Computed values

Task: estimate the HSE06 on r2SCAN geometries result for a Ga atom (bonded to 5 O; 3.81 Å from the defect) at an O vacancy holding one H (charge -1; as H on metal; the missing O was bonded to 3 Ga; nearest metals Ga at 1.4 Å, Ga at 1.9 Å, Ga at 2.0 Å, Ga at 3.2 Å and Ga at 3.5 Å) in amorphous indium-gallium oxide (1:5 In:Ga) (remark: such values missed their lab check; a learned potential made the glass; metals trap two of the electrons, and in HSE06 such forms are almost never as stable as charge +1).
Answer: ⁷¹Ga QCC (C_Q) 18.9 MHz

Task: estimate the LAK on r2SCAN geometries result for a Ga atom (bonded to 4 O; 2.70 Å from the defect) at interstitial H (charge +1; as a hydroxyl; nearest metals Ga at 2.5 Å, Ga at 2.7 Å, Ga at 2.7 Å, In at 2.7 Å and Ga at 3.3 Å) in amorphous In-Ga oxide (In:Ga = 1:2) (remark: such values missed their lab check; a learned potential made the glass).
Answer: ⁷¹Ga QCC (C_Q) 13.7 MHz